{"formula": "diamond cubic Si", "sg": "Fd-3m, cubic", "case": "W_i, μ_tot(q = +1) = 1 μB, μ_tot(q = 0) = 0 μB", "xc": "HISS", "remark": "such values missed their lab check", "vertical emission energy for radiative electron capture at charge state +1 [eV]": 0.74, "vertical photoionisation energy for electron release from charge state 0 [eV]": 0.94, "vertical emission energy for radiative capture of a hole by the defect in charge state 0 [eV]": 0.48, "vertical absorption energy for exciting a valence band electron to the defect at charge +1 [eV]": 0.68}
{"formula": "free-standing pristine h-BN monolayer with one Re adatom", "case": "TS for passing through the sheet", "xc": "r²SCAN+rVV10", "out-of-plane distance from the centre plane of the sheet [Å]": 0.81, "Bader charge of Re [e]": 0.92, "m_Hirshfeld(Re) [μ_B]": 1.39, "total spin magnetic moment [μ_B]": 1, "shortest Re-N distance [Å]": 1.90, "shortest Re-B distance [Å]": 2.03}
{"formula": "diffusion of the pair of substitutional S and a vacancy on Al sites along the Σ3 (111)[1-10] symmetric tilt grain boundary in CsCl-type IrAl", "xc": "PBEsol", "remark": "not checked against measurements", "segregation energy relative to the same defect in bulk IrAl (negative = favourable) [eV]": 0.20}
{"formula": "free-standing (110) film of 10 cation layers cut from zinc blende (F-43m) AlN", "case": "indexed with a = 4.4 Å, b = 4.4 Å, c = 4.4 Å, (2×2) slab, each surface with 3 adsorbed HF per 54 Å²", "xc": "r²SCAN+rVV10", "remark": "not checked against measurements", "surface energy γ (mean of both faces, relative to the crystal and free HF at 0 K) [J m⁻²]": -0.36, "excess energy over bulk wurtzite (space group P63mc) and isolated HF at 0 K [meV per cation]": -13.1, "energy of the crystal that it was cut from relative to the bulk wurtzite (P63mc) phase [meV per cation]": 47.6, "[E(slab + n HF) − E(bare slab) − n E(HF)]/n [eV]": -3.483}
{"formula": "amorphous mixed oxide of indium, gallium and zinc in the atomic proportions 1:3:6", "case": "Ga atom (bonded to 4 O; 3.02 Å from the defect) at an O vacancy (charge +2; the missing O was bonded to 1 In and 3 Zn; nearest metals Zn at 2.2 Å, In at 2.4 Å, Zn at 2.8 Å, Ga at 3.0 Å and Zn at 3.0 Å)", "xc": "r²SCAN", "remark": "not checked against measurements; a learned potential made the glass; without the cell's charged background, about 0.2 eV higher per unit of positive charge; with the core hole its sign may differ", "Ga 1s XPS binding energy shift (initial-state approximation) referenced to the mean of all Ga sites in the defect-free film [eV]": -0.12, "initial-state chemical shift of the Ga 1s XPS binding energy from the same atom's defect-free value [eV]": -0.11}
{"formula": "zinc grain-boundary diffusion along the CSL Σ5 (210)[001] symmetric tilt boundary in face-centred cubic aluminum", "xc": "PBEsol", "remark": "the same calculation in r2SCAN missed its lab check", "Ea along [001], with any defect formation energy included [eV]": 0.46, "Ea along [1-20], with any defect formation energy included [eV]": 0.83, "change in diffusion activation energy from bulk to boundary (direction of lowest activation energy) [eV]": -0.83, "Ea,gb(min) − Ea,bulk + ΔE_seg [eV]": -1.01}
{"formula": "a-SiOCN (11 at.% H, Si40O40N18C10H14 supercell)", "case": "reaction Si-C + HF → Si-F + H-C of one molecule with one Si-C bond, bond with the minimum transition-state energy among those sampled", "xc": "r²SCAN+rVV10", "remark": "barely checked against measurements; the glass is a bond-switching model; probably about 0.2 eV too low, to judge by coupled cluster on molecules", "activation energy relative to the molecule's lowest-energy state next to the bond [eV]": 1.12}
{"formula": "amorphous mixed oxide of indium, gallium and zinc in the atomic proportions 1:1:2", "case": "Ga atom (bonded to 4 O; 3.45 Å from the defect) at interstitial H (charge -1; as a hydroxyl; nearest metals Zn at 2.5 Å, Zn at 2.6 Å, Ga at 2.9 Å, In at 3.4 Å and Ga at 3.5 Å)", "xc": "LAK on r²SCAN geometries", "remark": "such values missed their lab check; a learned potential made the glass; metals trap two of the electrons, and in HSE06 such forms are almost never as stable as charge +1", "NQCC C_Q for Ga-71 [MHz]": 9.5}